DFT results

Formula & Symmetry & System & Method & Work function Φ [eV] & lab value \\
\hline
tetragonal diiron boride(101) & I4/mcm, tetragonal & - & RPBE & 4.0 & Fe2B (I4/mcm): work function = 3.3 eV \\
orthorhombic Hf$_3$SiN(130) & Cmcm, orthorhombic & - & r²SCAN & 3.9 & - \\
tetragonal RuBe$_2$Zn(111) & P4/mmm, tetragonal & - & r²SCAN & 5.0 & - \\
tetragonal CaSc$_2$Au$_3$(110) & P4/mmm, tetragonal & - & r²SCAN & 3.4 & - \\
double perovskite Ba$_2$YMoO$_6$(110) & - & - & r²SCAN & 3.3 & - \\
orthorhombic Fe$_2$Co$_3$Ge(100) & Immm, orthorhombic & - & r²SCAN & 4.8 & - \\
cubic Y$_3$MgN(211) & Pm-3m, cubic & - & r²SCAN & 3.0 & - \\
LaIr & P63/mmc & (10-10) surface & r²SCAN & 2.1 & - \\
Ni2AuAl & P4/mmm & (110) surface, no spin & r²SCAN & 4.3 & - \\
AgSn2Sb3 & Cc & (010) surface & r²SCAN & 4.6 & - \\
orthorhombic RhPt$_2$(013) & Immm, orthorhombic & - & r²SCAN & 5.4 & - \\
Tb5NiPb3 & P63/mcm & (11-22) surface, no spin & r²SCAN & 3.5 & - \\
orthorhombic ZrTiN(102) & Pmmn, orthorhombic & - & r²SCAN & 3.6 & - \\
CoRu3 & P63/mmc & (0001) surface & r²SCAN & 5.0 & - \\
trigonal FeCo$_4$Ga(11-20) & P3m1, trigonal & - & r²SCAN & 4.9 & - \\
MgPd6Sb & P4/mmm & (101) surface & r²SCAN & 4.5 & - \\
Sc2Ni6Ge & C2/m & (001) surface, no spin & r²SCAN & 4.1 & - \\
hexagonal Ti$_2$Cr$_3$Si(11-22) & P6$_3$/mmc, hexagonal & spin polarisation off & r²SCAN & 4.0 & - \\
L10 PdZn(110) & P4/mmm, tetragonal & - & r²SCAN & 4.4 & - \\
FeNi5 & C2/m & (101) surface & r²SCAN & 4.9 & - \\
orthorhombic GdHg$_5$(010) & Cmmm, orthorhombic & - & r²SCAN & 3.8 & - \\
orthorhombic Ni$_5$Si(131) & Cmmm, orthorhombic & - & r²SCAN & 5.0 & - \\
Rh2ZrGa & I4/mmm & (114) surface & r²SCAN & 4.0 & - \\
tetragonal Co$_5$Al$_4$Ge(110) & P4/mmm, tetragonal & - & r²SCAN & 4.9 & - \\
hexagonal CaCu$_3$Al$_2$(30-31) & P6/mmm, hexagonal & - & r²SCAN & 3.7 & - \\
C49 TiSi2 & Cmcm & (111) surface & r²SCAN & 4.3 & TiSi2 (Fddd): work function = 4 eV (approximate mid-value of reported values) \\
rhombohedral Ti$_2$TaMo$_2$(0001) & R-3m, rhombohedral & - & r²SCAN & 3.7 & - \\
tetragonal HfW$_2$(103) & I4/mmm, tetragonal & - & r²SCAN & 4.8 & - \\
tetragonal ZrTiPd(102) & P4/nmm, tetragonal & - & r²SCAN+rVV10 & 3.8 & - \\
hexagonal La$_3$MgBi$_5$(11-20) & P6$_3$/mcm, hexagonal & - & r²SCAN+rVV10 & 3.8 & - \\
triclinic Pd$_{13}$Te$_2$(-211) & P-1, triclinic & - & r²SCAN & 5.0 & - \\
Hf2CuSi2 & C2/m & (311) surface & r²SCAN & 4.0 & - \\